First-principles data

* Pt(MeCp)Me3 adsorbed on bare Cu2O(111), molecular adsorption, coverage 0.81 nm⁻²: r2SCAN+rVV10 (remark: partly dissociated, with a bond stretched by over 18%) shortest interfacial Pt-Cu bond, adsorbate Pt to substrate Cu 2.62 Å, shortest interfacial Pt-O bond, adsorbate Pt to substrate O 2.23 Å, shortest interfacial C-Cu bond, adsorbate C to substrate Cu 2.08 Å, shortest interfacial H-Cu bond, adsorbate H to substrate Cu 1.76 Å, largest change in Pt–C bond distance upon adsorption 1.895 Å, largest change in C–C bond distance upon adsorption -0.054 Å